adsorbate-free (0001) surface of the α polymorph of Al₂O₃, band of the antisymmetric N-C stretch of CH3 bonded to N (one mode per cell) at the reacting site after the step SiMe3(NMe2) → SiMe3* + NMe2*, 1.4 nm² cell / DFT-PBEsol (remark: not checked against measurements; other bonds also changed, which the equation doesn't show; the product may have lower forms; rough, from few k-points) / infrared intensity (per cell, summed over both in-plane directions) 16 km/mol
N2H4 adsorbed on Ir(100) / rev-vdW-DF2 (remark: this method missed its lab check on binding energies) / harmonic free energy of adsorption at 10 Pa (200 °C) -0.63 eV / harmonic free energy of adsorption at 10 Pa (300 °C) -0.37 eV / harmonic free energy of adsorption at 10 Pa (400 °C) -0.11 eV
reaction MoO2(acac)2* + O* → MoO2(CH3C(O)CC(CH3)O)(acac)* + OH* on Mo(110) precovered with 4.6 O per nm², 1.75 nm² cell, acac: acetylacetonate / RPBE//rev-vdW-DF2 / activation barrier from the separately adsorbed reactants 1.36 eV
diamond-cubic Ge [Fd-3m], C on Ge's site next to N on Ge's site, at the measured lattice, charge 0, C3v symmetry, local vibrational mode: the highest of 3, 2-fold degenerate / DFT-r2SCAN (remark: the cell may be too small) / harmonic wavenumber 623 cm-1 / harmonic wavenumber (64-site cell, one k-point) 644 cm-1 / harmonic wavenumber (¹³C in place of ¹²C at the defect's C) 600 cm-1
tungsten carbide (WC) [P6̄m2], free-standing (0001) slab, 0.71 nm thick,, 5 atomic layers, both faces W-terminated, with 6.8 N atoms/nm² adsorbed in an ordered layer on the top face, 300 K, current along [1-100] / PBEsol on rescaled r²SCAN geometries (remark: not checked against measurements) / ballistic conductance per width 6.27 G₀/nm / ballistic conductance per cross-sectional area 0.687 ×10¹⁵ S/m² / ratio to the bulk's ballistic conductance per area 2.27 / ratio to the bulk's conductivity (at the same constant relaxation time) 2.00 / ratio to the clean film's ballistic conductance (along the same crystal direction) 1.10
regular Si-Si bond with added 2 H near the interface of SiO2 on relaxed Si0.25Ge0.75(001), 0.7 Å into the Si0.25Ge0.75 from interface 2 / DFT-r2SCAN (remark: one site in one model; one charge is only metastable; the passivant doesn't stay bonded at the defect; the same calculation in HSE06 missed its lab check) / transition level above valence band of Si0.25Ge0.75 (+2/0) -1.64 eV
amorphous gallium zinc oxide with an atomic Ga:Zn ratio of 1:1, Ga atom (bonded to 4 O; 2.62 Å from the defect) at interstitial H (charge -1; as a hydroxyl; nearest metals Zn at 2.4 Å, Zn at 2.5 Å, Ga at 2.6 Å, Ga at 2.7 Å and Zn at 2.7 Å) / LAK on r²SCAN geometries (remark: such values missed their lab check; a learned potential made the glass; metals trap two of the electrons; includes a lasting rearrangement of the glass; the sign means little, as η is near 1) / quadrupole coupling C_Q of ⁷¹Ga -6.3 MHz
Al3Ir [P63/mmc], Ir vacancy / RPBE + transition-state theory with r²SCAN vibrations (remark: the same calculation in r2SCAN missed its lab check on diffusion in compounds; a lower path may exist; may depend on the cell's size; may not be converged with the cell's size; the crystal distorts easily, so it may depend on the cell) / log10 of the defect's own diffusion coefficient in cm²/s at 300 °C (in the basal plane) -23.8
vacant O site in amorphous In₂O₃, 180-atom sample no. 2, Fermi level at the conduction band minimum, against ½O2 / DFT-HSE06 (remark: a learned potential made the glass; not checked against measurements) / formation energy at the most stable site (charge +2) 0.67 eV
cubic Dy₂O₃, Pd at the Dy position, on the 8a site with 6 O neighbours at a mean 2.28 Å / DD-RSH-CAM (remark: less sure for a partly filled d or f shell; a charge may not be stable; the host's gap may be too wide) / transition level above valence band (+1/0) 2.95 eV / transition level below conduction band (+1/0) 3.78 eV / transition level above valence band (0/-1) 3.08 eV / transition level below conduction band (0/-1) 3.65 eV
amorphous indium zinc oxide with an atomic In:Zn ratio of 1:2, Zn atom (with a share of the trapped electrons; neighbours O at 1.94, 2.03 and 2.03 Å; nearest metal Zn at 2.47 Å; 1.72 Å from the defect) at an O vacancy (charge 0; the missing O was bonded to 5 Zn; nearest metals Zn at 1.7 Å, Zn at 1.8 Å, Zn at 2.0 Å, Zn at 2.1 Å and Zn at 2.5 Å) / HSE06 on r²SCAN geometries (remark: such values missed their lab check; a learned potential made the glass; it may ionize in a larger cell) / quadrupole coupling C_Q of ⁶⁷Zn -12.7 MHz / field-gradient asymmetry η 0.78
2H-AlN, complex of Be at the Al position and C at the N position, charge -1, spin 1/2, about C3v symmetry, nucleus: Al with 4 N at 1.88 to 1.90 Å, 4.32 Å from the atom with the most spin, mean of 6 alike / DD-PBE0 on HSE06 geometries (remark: the isotropic part lacks core polarization) / isotropic ²⁷Al hyperfine coupling a 1.04 MHz / axial ²⁷Al hyperfine coupling b (A∥ = a + 2b) 0.33 MHz
amorphous mixed oxide of indium, gallium and zinc in the atomic proportions 3:2:1, O atom (bonded to 2 In and 2 Ga; 2.71 Å from the defect) at an O vacancy (charge 0; the missing O was bonded to 2 In, 1 Ga and 1 Zn; nearest metals Zn at 1.5 Å, Ga at 1.7 Å, In at 2.2 Å, In at 2.7 Å and In at 3.2 Å) / DFT-r2SCAN (remark: such values missed their lab check; a learned potential made the glass) / quadrupole coupling C_Q of ¹⁷O -1.98 MHz / field-gradient asymmetry η 0.71
gaseous NHtBu, name: tert-butylaminyl radical / binary-encounter-Bethe (BEB) theory on G0W0 levels//ωB97X-D3(BJ) (remark: not checked against measurements) / total electron-impact ionization cross section at 12 eV 0.227 Å² / total electron-impact ionization cross section at 15 eV 1.36 Å² / total electron-impact ionization cross section at 20 eV 4.44 Å² / total electron-impact ionization cross section at 30 eV 9.06 Å² / total electron-impact ionization cross section at 50 eV 12.9 Å² / total electron-impact ionization cross section at 70 eV 13.8 Å²
cobalt silicide (CoSi) [P2₁3], V_Co–N complex, N next to 3 Si and 1 Co, including the vacancy's formation, N taken from N2 gas, removed Co referred to the pure element / DFT-r2SCAN (remark: not checked against measurements) / solution energy (without zero-point energy) 3.43 eV / solution energy (with zero-point energy) 3.46 eV
the aqueous cleavage of the Si-N bond of Si(NH2)2(OH)-NHSiH3 (a cluster model of silicon nitride) by F⁻, 2 further explicit waters, etchant at 1 mol/L, associative path / ωB97M-V/SMD//B3LYP-D4 (remark: this method missed its lab check; the change with temperature is unreliable; ωB97M-V's Si-N barriers are far below those from measured etch rates) / Gibbs energy barrier at 80 °C (largest rise from the reactants or any minimum reached first) 71.8 kJ/mol / log10 of the Eyring rate per bond in s⁻¹ (80 °C, 1 mol/L of etchant) 2.2
amorphous In-Ga-Zn oxide (In:Ga:Zn = 3:1:1), In atom (neighbours O at 2.09, 2.09, 2.10, 2.16 and 2.21 Å; nearest metal Zn at 3.09 Å; 4.26 Å from the defect) at an O vacancy with one H 3.0 Å away (charge 0; as H on metal; the missing O was bonded to 2 In, 1 Ga and 1 Zn; the metals nearest to the vacant site are In at 2.0 Å, In at 2.1 Å, In at 2.5 Å, Zn at 2.6 Å and Ga at 3.2 Å) / HSE06 on r²SCAN geometries (remark: a learned potential made the glass; this form is never the stable one in HSE06) / net s spin on the atom (in its PAW sphere) 0.001 electrons / net p spin on the atom (in its PAW sphere) 0.001 electrons / net d spin on the atom (in its PAW sphere) 0.001 electrons
H interstitial in an amorphous In-Sn mixed oxide (In:Sn = 9:1 by moles of metal), 153-atom sample no. 3 / DFT-HSE06 (remark: a learned potential made the glass; not checked against measurements; the RPA puts such levels lower in energy) / transition level below conduction band (+1/-1, between each charge's most stable site, counting only the hydride at -1) -1.37 eV / transition level below conduction band (+1/-1, between each charge's most stable site) -1.12 eV
Cr on Mo's site beside an adatom of H in free-standing monolayer 2H-MoTe2 / r²SCAN+rVV10 (remark: the same atoms are lower as another defect; not checked against measurements) / binding energy (positive if they attract) (between neutral defects) 0.63 eV
gas-phase formation of Ti(NH₂)₃Br and HBr from Ti(NH₂)₂Br₂ and NH₃ by protonolysis / ωB97X-D3(BJ) / reaction entropy at 298 K and 1 bar -8.4 J/(mol K) / zero-point contribution to the reaction enthalpy -10.3 kJ/mol
3C-SiC [F-43m], B on C's site next to P on Si's site, 3C polytype, charge +1, spin 1/2, about Cs symmetry, nucleus: Si with 3 C at 1.87 to 1.90 Å and 1 B at 2.01 Å, 2.01 Å from the atom with the most spin, mean of 2 alike / DFT-HSE06 (remark: probably depends on the cell's size; the isotropic part lacks core polarization) / principal ²⁹Si hyperfine value (smallest in size) 9.04 MHz / principal ²⁹Si hyperfine value (middle in size) 10.8 MHz / principal ²⁹Si hyperfine value (largest in size) -35.6 MHz
one H2 molecule on free-standing monolayer 1H-MoSe2 with a vacancy of one Mo and three of its Se neighbours (cut from the upper face) / HSE06-D3(BJ) on r²SCAN+rVV10 geometries (remark: r2SCAN+rVV10 missed its lab check on the few such cases measured; the defect has reconstructed, with an atom moved to another site; one such state, which may not be the lowest) / energy relative to the free gas (dissociated and chemisorbed) -0.17 eV
tungsten silicide (WSi₂) [I4/mmm], interstitial C diffusion, at the highest saddle for diffusion within the (001) plane, C next to 2 Si and 2 W, host Si displaced off the lattice sites / DFT-r2SCAN / vibrational energy ħω of C in the fixed host (lower of two modes across the path) 66 meV / vibrational energy ħω of C in the fixed host (higher of two modes across the path) 113 meV
gas-phase ion-pair formation e⁻ + SbCl2(NEt2) → SbCl2⁻ + NEt2⁺ (rearranged) + e⁻ / B2GP-PLYP-D3(BJ)//ωB97X-D3(BJ) (remark: not checked against measurements; a ground state's spin is unsure) / thermochemical threshold energy at 0 K 5.69 eV
gaseous In(iPr)2, name: diisopropylindium / G0W0@ωB97X-D3(BJ)//ωB97X-D3(BJ) (remark: not checked against measurements) / binding energy of occupied level 13 (counted from the highest, with levels of like energy grouped) 18.6 eV / binding energy of occupied level 14 (counted from the highest, with levels of like energy grouped) 22.1 eV / binding energy of occupied level 15 (counted from the highest, with levels of like energy grouped) 23.4 eV / binding energy of occupied level 16 (counted from the highest, with levels of like energy grouped) 23.7 eV / binding energy of occupied level 17 (counted from the highest, with levels of like energy grouped) 24.5 eV
BAs [F4̄3m], substitutional Ge on the B site at the As-core 90° Shockley partial, Burgers vector 1/6⟨112⟩, line along ⟨110⟩, glide plane (111), core structure: glide set, with the double-period reconstruction, one defect per 13.5 Å of line / HSE06 on r²SCAN geometries (remark: not checked against measurements; includes the potential of a charged line, which depends on the cell) / transition level above the bulk valence band (+1/-1, at the core) 0.46 eV
elementary step *N₂H₄ → 2 *NH₂ on Ru(0001) in the presence of 5.9 preadsorbed CH₃ species per nm², 1.02 nm² cell / r²SCAN+rVV10//rev-vdW-DF2 (remark: not checked against measurements) / reaction energy (each species adsorbed separately) -1.60 eV
amorphous mixed oxide of indium, gallium and zinc in the atomic proportions 10:1:1, In atom (bonded to 6 O; 3.89 Å from the defect) at interstitial H (charge -1; as a hydroxyl; nearest metals Ga at 2.7 Å, Zn at 2.7 Å, In at 2.8 Å, In at 3.0 Å and In at 3.2 Å) / HSE06 on r²SCAN geometries (remark: such values missed their lab check, which had only other elements; a learned potential made the glass; it may ionize in a larger cell; metals trap two of the electrons, and in HSE06 such forms are almost never as stable as charge +1; includes a lasting rearrangement of the glass) / quadrupole coupling C_Q of ¹¹⁵In -258 MHz
the reaction RhCl(CO)2* → Rh(CO)2* + Cl* on Al/Rh-terminated RhAl(110) precovered with 4.0 C2H5 per nm², 1.01 nm² cell / RPBE//rev-vdW-DF2 / activation barrier from the adsorbed reactant 0.08 eV / energy of the transition state relative to the gas-phase reactant -0.80 eV
HfO2/SiO2 on Si(110), interstitial H (charge +1; 1.2 Å into the amorphous HfO2 from the SiO2/HfO2 interface nearest the channel's lower face; nearest its centre are H at 0.0 Å, O at 1.0 Å and O at 2.4 Å) in a stack / PBEsol on HSE06 geometries (remark: atoms' shifts narrowly missed their lab check; one small model of the interface) / initial-state O 1s binding-energy shift caused by the defect (one atom 2.8 Å from the defect's centre) 0.57 eV / initial-state O 1s binding-energy shift caused by the defect (one atom 3.0 Å from the defect's centre) 0.30 eV / initial-state O 1s binding-energy shift caused by the defect (one atom 3.1 Å from the defect's centre) 0.23 eV / initial-state O 1s binding-energy shift caused by the defect (one atom 3.2 Å from the defect's centre, the lower in value of 2 sorts there) 0.07 eV / initial-state O 1s binding-energy shift caused by the defect (one atom 3.2 Å from the defect's centre, the higher in value of 2 sorts there) 0.18 eV / initial-state Si 2p binding-energy shift caused by the defect (one atom 3.2 Å from the defect's centre) 0.29 eV
free-standing (111) slab of polar orthorhombic (Pca21) HfO₂ with 5 cation layers, polar axis c, 1×2 cell, with 3 × (OH⁻ added on the positive face and H⁺ added on the negative face) per 90 Å² cell / r²SCAN+rVV10 (remark: not checked against measurements) / mean bond length of O bound to 2 cations (at the polarization's positive face) 2.02 Å / mean Bader charge of O bound to 2 cations (at the polarization's positive face) -1.29 e
F⁻-mediated splitting of Zr(OH)₃-OZr(OH)₃ (ZrO₂ model cluster) at its Zr–O bond under aqueous conditions, 6 further explicit waters, etchant at 1 mol/L, a path on which the metal first binds the new group / B3LYP-D4/C-PCM (remark: this method missed its lab check; the metal has fewer neighbors than in many solids, so may react far more easily than its film; the metal may hold too few waters; ωB97M-V's barriers on metals are below measured ones; forms with a further bridge, which can be much lower, were left out) / Gibbs energy rise at 25 °C (between the two points that set ωB97M-V's barrier) 50.4 kJ/mol